DFT results

Cu$_2$MgGeSe$_4$ (space group I$\bar{4}$2m)
functional: hybrid DFT (HSE06)
net moment: 0.00 μB per atom

antiperovskite Er$_3$InN
functional: DFT (r2SCAN)
shear modulus: 76 GPa
Young's modulus: 181 GPa

CsCd$_4$As$_3$ (space group P4/mmm)
functional: an optimally tuned hybrid (PBE-based)
tuned share of exact exchange at short range: 21.6 %
spread of the Wannier function that it's tuned on: 4.28 Å²

ordered Hf$_{1.5}$Zr$_{0.5}$C (space group R$\bar{3}$m)
functional: DFT (r2SCAN)
density: 10.78 g/cm³
energy above competing phases: 16 meV/atom
cohesive energy: 7.43 eV/atom
states at Fermi level: 0.30 per eV per atom